Calculated properties

According to r2SCAN+rVV10, amorphous La49Hf23Zr16Sc12 oxide (remark: a learned potential made the glass) has an average BEC of Hf of 4.81 e, an average BEC of La of 4.18 e, an average BEC of O of -2.58 e, an average BEC of Sc of 3.69 e and an average BEC of Zr of 4.87 e.